At the r²SCAN+rVV10 level, an unsupported (001) nanosheet comprising 7 cationic layers of t-ZrO2 (P42/nmc) (indexed on a 3.6 × 3.6 × 5.2 Å cell, bare) (remark: not checked against measurements) shows a cation Bader charge averaged over cation layer 1 on both sides (layer 1 = outermost) of 2.60 e, a cation Bader charge averaged over cation layer 2 on both sides (layer 1 = outermost) of 2.67 e, a cation Bader charge averaged over cation layer 3 on both sides (layer 1 = outermost) of 2.68 e and a cation Bader charge averaged over cation layer 4 on both sides (layer 1 = outermost) of 2.68 e.

According to r²SCAN+rVV10, a freestanding HfO2 membrane with (100) faces and 6 cation layers, derived from the monoclinic P21/c polymorph (at +3% biaxial strain, bare) (remark: not checked against measurements) has a cation Bader charge averaged over cation layer 1 on both sides (layer 1 = outermost) of 2.57 e, a cation Bader charge averaged over cation layer 2 on both sides (layer 1 = outermost) of 2.64 e and a cation Bader charge averaged over cation layer 3 on both sides (layer 1 = outermost) of 2.65 e.

According to r²SCAN+rVV10, a vacuum-separated Hf0.5Zr0.5O2 (001) slab containing 8 cation planes and constructed from the non-centrosymmetric orthorhombic structure (space group Pca2_1) (polar axis c, Hf and Zr in alternate planes, bare, faces named by its polarization as cut) (remark: not checked against measurements; the film left that phase as it relaxed, and what it became depends on the search) has a ⟨q_Bader⟩ of cations in cation layer 1 (numbered from the surface that P points to) of 2.59 e, a ⟨q_Bader⟩ of cations in cation layer 2 (numbered from the surface that P points to) of 2.64 e, a ⟨q_Bader⟩ of cations in cation layer 3 (numbered from the surface that P points to) of 2.66 e, a ⟨q_Bader⟩ of cations in cation layer 4 (numbered from the surface that P points to) of 2.66 e, a ⟨q_Bader⟩ of cations in cation layer 5 (numbered from the surface that P points to) of 2.66 e and a ⟨q_Bader⟩ of cations in cation layer 6 (numbered from the surface that P points to) of 2.66 e.